Q: What does DFT (r2SCAN) give for EuRhCu₄ in P-6m2?
A: The shear modulus of elasticity is 48 GPa and the Young modulus is 128 GPa.

Task: estimate the DFT (r2SCAN) result for Pd₃CrS₄ in P4₂/m.
Answer: shear modulus of elasticity 29 GPa and Young modulus 80 GPa

Q: What does DFT-PBE give for PrRe₂Os₂B₄ in P-4?
A: The shear modulus of elasticity is 97 GPa and the Young modulus is 258 GPa.

Q: What does DFT-PBE give for Ni₃Re₄O₁₂ in Im-3?
A: The shear modulus of elasticity is 91 GPa and the Young modulus is 244 GPa.

Task: estimate the DFT-PBE result for CrTiN2 in R-3m.
Answer: shear modulus of elasticity 175.4 GPa and Young modulus 432 GPa

Task: estimate the DFT-PBE result for MgZr₂Cu₃ in P-3m1.
Answer: shear modulus of elasticity 38 GPa and Young modulus 102 GPa

Q: What does r²SCAN+rVV10 give for Ag3BO3 in R-3c?
A: The shear modulus of elasticity is 11 GPa and the Young modulus is 32 GPa.

Q: What does DFT (r2SCAN) give for MgCo6P4 in P-6m2?
A: The shear modulus of elasticity is 100.6 GPa and the Young modulus is 261 GPa.

Task: estimate the DFT (r2SCAN) result for beryllium silicon nitride in Pmc2₁.
Answer: shear modulus of elasticity 189 GPa and Young modulus 450 GPa

Task: estimate the DFT (r2SCAN) result for Li₃Ni₄IrGa₂ in R-3m.
Answer: shear modulus of elasticity 67 GPa and Young modulus 172 GPa

Task: estimate the DFT-PBE result for A15 Ta₃Pt.
Answer: shear modulus of elasticity 97.4 GPa and Young modulus 255 GPa

Task: estimate the r²SCAN+rVV10 result for Tl3SbTeSe2 in Cm.
Answer: shear modulus of elasticity 10 GPa and Young modulus 25 GPa

Task: estimate the DFT (r2SCAN) result for CoRhO₂ in R-3m.
Answer: shear modulus of elasticity 123 GPa and Young modulus 317 GPa

Task: estimate the DFT (r2SCAN) result for CeIr₃B₂ in P6/mmm.
Answer: shear modulus of elasticity 125 GPa and Young modulus 323 GPa

Q: What does DFT-PBE give for ZrV₂B₆ in P6/mmm?
A: The shear modulus of elasticity is 234 GPa and the Young modulus is 543 GPa.

Task: estimate the DFT (r2SCAN) result for Eu2PdSi3 in P6/mmm.
Answer: shear modulus of elasticity 53 GPa and Young modulus 128 GPa

Task: estimate the DFT (r2SCAN) result for Zn₂Ru₅Se₁₀S₂ in Pca2₁.
Answer: shear modulus of elasticity 82 GPa and Young modulus 202 GPa

Task: estimate the r²SCAN+U result for Mg₂MnO₄ in Cmmm.
Answer: shear modulus of elasticity 95 GPa and Young modulus 231 GPa

Task: estimate the DFT (r2SCAN) result for LuCoNi2B2 in Cmmm.
Answer: shear modulus of elasticity 134.6 GPa and Young modulus 335 GPa

Task: estimate the DFT (r2SCAN) result for TaOsIrBe in F-43m.
Answer: shear modulus of elasticity 138 GPa and Young modulus 356 GPa

Q: What does DFT-PBE give for CsCl-type CoBe?
A: The shear modulus of elasticity is 121 GPa and the Young modulus is 302 GPa.

Q: What does DFT (r2SCAN) give for YPd₄AuAl₂ in I4/mmm?
A: The shear modulus of elasticity is 57.1 GPa and the Young modulus is 151 GPa.

Q: What does DFT-PBE give for Ta₃B₂ in P4/mbm?
A: The shear modulus of elasticity is 186 GPa and the Young modulus is 452 GPa.

Task: estimate the DFT-PBE result for TbMg₇ in Im-3m.
Answer: shear modulus of elasticity 24 GPa and Young modulus 59 GPa

Q: What does r²SCAN+rVV10 give for PtSi₂As₂ in Cc?
A: The shear modulus of elasticity is 78 GPa and the Young modulus is 194 GPa.

Q: What does DFT (r2SCAN) give for Lu₃HgC in Pm-3m?
A: The shear modulus of elasticity is 62.4 GPa and the Young modulus is 153 GPa.

Q: What does DFT (r2SCAN) give for VCo₂Zn in Fm-3m?
A: The shear modulus of elasticity is 107 GPa and the Young modulus is 270 GPa.

Task: estimate the DFT (r2SCAN) result for Hf₆FeGa₂ in P-62m (non-spin-polarized).
Answer: shear modulus of elasticity 59 GPa and Young modulus 152 GPa

Q: What does r²SCAN+rVV10 give for HgB₂O₃F₂ in C2?
A: The shear modulus of elasticity is 46 GPa and the Young modulus is 119 GPa.

Task: estimate the r²SCAN+rVV10 result for YAcF6 in Pmn21.
Answer: shear modulus of elasticity 44 GPa and Young modulus 114 GPa

Task: estimate the r²SCAN+U result for triuranium octoxide in C2/m.
Answer: shear modulus of elasticity 35 GPa and Young modulus 94 GPa
As measured, U3O8 (Amm2) has a Young's modulus of 172.2 GPa (293 K).

Task: estimate the DFT-PBE result for AlB2-type niobium diboride.
Answer: shear modulus of elasticity 203 GPa and Young modulus 494 GPa
As measured, NbB2 (P6/mmm) has a Young's modulus of 637 GPa (298 K).